Calculated properties

Formula, System, Method, Remark, O K-edge NEXAFS onset shift referenced to the same atom without the defect [eV], O K-edge XAS centroid shift vs. the same atom in the defect-free structure [eV]
a-InGaZnO4, "O atom (neighbours Ga at 1.87 Å (which has 4 O), Ga at 1.90 Å (4 O), In at 2.13 Å (5 O); 2.42 Å from the defect) at an O vacancy (charge +2; the missing O was bonded to 3 In and 1 Ga; nearest metals In at 2.2 Å, Ga at 2.4 Å, In at 2.4 Å, In at 2.6 Å and Ga at 3.4 Å)", r2SCAN with half a core hole, such values missed their lab check; a learned potential made the glass, 0.10, -0.38
"amorphous multicomponent oxide with In, Ga and Zn cations in a mole ratio of 1:1:2", "O atom (of a hydroxyl; neighbours Zn at 2.13 Å (which has 4 O), In at 2.17 Å (5 O), In at 2.39 Å (5 O); H at 1.018 Å; 1.02 Å from the defect) at interstitial H (charge +1; as a hydroxyl; nearest metals In at 2.5 Å, Zn at 2.5 Å, In at 2.7 Å, In at 2.7 Å and Zn at 2.7 Å)", LAK with a full core hole on r2SCAN geometries, such values missed their lab check; a learned potential made the glass, 1.95, 0.86
"amorphous multicomponent oxide with In, Ga and Zn cations in a mole ratio of 1:1:4", "O atom (neighbours Ga at 1.90 Å (which has 5 O), In at 2.10 Å (6 O), Zn at 2.11 Å (4 O), Zn at 2.20 Å (4 O); 2.79 Å from the defect) at an O vacancy (charge 0; the missing O was bonded to 1 Ga and 3 Zn; nearest metals Zn at 1.5 Å, Ga at 1.6 Å, Zn at 2.2 Å, Zn at 2.6 Å and Zn at 2.8 Å)", r2SCAN with half a core hole, such values missed their lab check; a learned potential made the glass; includes a lasting rearrangement of the glass, -0.22, -0.32
"amorphous multicomponent oxide with In, Ga and Zn cations in a mole ratio of 1:3:2", "O atom (of a hydroxyl; neighbours Zn at 2.03 Å (which has 5 O), In at 2.11 Å (6 O), Zn at 2.23 Å (6 O); H at 0.967 Å; 0.97 Å from the defect) at interstitial H (charge +1; as a hydroxyl; nearest metals Zn at 2.4 Å, In at 2.4 Å, Zn at 2.5 Å, Zn at 2.7 Å and Zn at 2.7 Å)", r2SCAN with a full core hole, such values missed their lab check; a learned potential made the glass, 1.53, 0.82
amorphous In-Ga-Zn oxide (In:Ga:Zn = 10:1:1), "O atom (neighbours Zn at 1.98 Å (which has 5 O), In at 2.19 Å (5 O), In at 2.24 Å (6 O), In at 2.37 Å (6 O); 2.38 Å from the defect) at an O vacancy (charge +2; the missing O was bonded to 2 In and 1 Zn; nearest metals In at 2.1 Å, Zn at 2.2 Å, In at 2.6 Å, In at 3.3 Å and In at 3.4 Å)", LAK with a full core hole on r2SCAN geometries, such values missed their lab check; a learned potential made the glass, 0.13, -0.33
"amorphous multicomponent oxide with In, Ga and Zn cations in a mole ratio of 4:1:1", "O atom (neighbours In at 2.10 Å (which has 6 O), In at 2.11 Å (5 O), Zn at 2.14 Å (4 O), In at 2.18 Å (4 O); 2.7 Å from the defect) at an O vacancy (charge 0; the missing O was bonded to 3 In and 1 Zn; nearest metals Zn at 1.9 Å, In at 2.0 Å, In at 2.1 Å, In at 2.3 Å and In at 3.7 Å)", r2SCAN with half a core hole, such values missed their lab check; a learned potential made the glass; it may ionize in a larger cell, -0.87, -0.16
amorphous In-Zn oxide (In:Zn = 1:1), "O atom (of a hydroxyl; neighbours Zn at 2.04 Å (which has 4 O), Zn at 2.05 Å (4 O), In at 2.24 Å (6 O); H at 0.970 Å; 0.97 Å from the defect) at interstitial H (charge +1; as a hydroxyl; nearest metals Zn at 2.5 Å, Zn at 2.5 Å, In at 2.8 Å, In at 2.9 Å and In at 3.1 Å)", r2SCAN with a full core hole, such values missed their lab check; a learned potential made the glass, 2.14, 1.21
a-In2O3, "O atom (neighbours In at 2.16 Å (which has 5 O), In at 2.16 Å (5 O), In at 2.23 Å (5 O), In at 2.28 Å (5 O); 2.29 Å from the defect) at an O vacancy (charge +2; the missing O was bonded to 4 In; nearest metals In at 2.2 Å, In at 2.4 Å, In at 2.4 Å, In at 2.7 Å and In at 4.0 Å)", LAK with a full core hole on r2SCAN geometries, such values missed their lab check; a learned potential made the glass, 0.11, -0.29
non-crystalline In-Ga oxide of metal composition In:Ga = 1:1, "O atom (neighbours Ga at 1.87 Å (which has 4 O), In at 2.15 Å (6 O), In at 2.19 Å (6 O); 3.26 Å from the defect) at an O vacancy (charge +2; the missing O was bonded to 1 In and 2 Ga; nearest metals Ga at 1.8 Å, In at 2.3 Å, Ga at 2.7 Å, Ga at 2.8 Å and In at 3.2 Å)", LAK with a full core hole on r2SCAN geometries, such values missed their lab check; a learned potential made the glass; includes a lasting rearrangement of the glass, -1.14, 0.36
"amorphous multicomponent oxide with In, Ga and Zn cations in a mole ratio of 4:2:3", "O atom (neighbours Ga at 1.90 Å (which has 3 O), In at 2.07 Å (5 O), In at 2.33 Å (6 O), In at 2.40 Å (5 O); 2.42 Å from the defect) at an O vacancy (charge 0; the missing O was bonded to 2 In and 1 Ga; nearest metals Ga at 1.6 Å, In at 1.8 Å, In at 1.9 Å, In at 3.1 Å and Ga at 3.3 Å)", LAK with a full core hole on r2SCAN geometries, such values missed their lab check; a learned potential made the glass, -0.52, -0.20
amorphous In-Ga-Zn oxide (In:Ga:Zn = 1:3:6), "O atom (of a hydroxyl; neighbours Zn at 2.04 Å (which has 5 O), Zn at 2.09 Å (4 O), In at 2.15 Å (6 O); H at 1.028 Å; 1.03 Å from the defect) at interstitial H (charge +1; as a hydroxyl; nearest metals Zn at 2.5 Å, Zn at 2.7 Å, In at 2.7 Å, Zn at 2.7 Å and Ga at 2.8 Å)", r2SCAN with a full core hole, such values missed their lab check; a learned potential made the glass; includes a lasting rearrangement of the glass, 1.03, 1.01
non-crystalline In-Ga oxide of metal composition In:Ga = 3:1, "O atom (of a hydroxyl; neighbours In at 2.12 Å (which has 5 O), In at 2.28 Å (6 O), In at 2.30 Å (6 O); H at 0.987 Å; 0.99 Å from the defect) at interstitial H (charge +1; as a hydroxyl; nearest metals In at 2.4 Å, Ga at 2.7 Å, In at 2.7 Å, In at 2.8 Å and In at 2.9 Å)", r2SCAN with a full core hole, such values missed their lab check; a learned potential made the glass, 2.36, 0.88
"amorphous multicomponent oxide with In, Ga and Zn cations in a mole ratio of 1:2:1", "O atom (neighbours Ga at 1.84 Å (which has 4 O), Ga at 1.89 Å (4 O), In at 2.17 Å (5 O); 2.66 Å from the defect) at an O vacancy (charge 0; the missing O was bonded to 3 Ga; nearest metals Ga at 1.6 Å, Ga at 1.6 Å, Ga at 2.4 Å, Ga at 3.2 Å and Zn at 3.4 Å)", LAK with a full core hole on r2SCAN geometries, such values missed their lab check; a learned potential made the glass, -0.23, 0.07
amorphous In-Ga-Zn oxide (In:Ga:Zn = 2:1:2), "O atom (of a hydroxyl; neighbours In at 2.08 Å (which has 4 O), In at 2.15 Å (6 O); H at 0.985 Å; 0.98 Å from the defect) at interstitial H (charge +1; as a hydroxyl; nearest metals Ga at 2.4 Å, In at 2.4 Å, In at 2.7 Å, Zn at 2.8 Å and Zn at 3.0 Å)", LAK with a full core hole on r2SCAN geometries, such values missed their lab check; a learned potential made the glass, 2.65, 1.00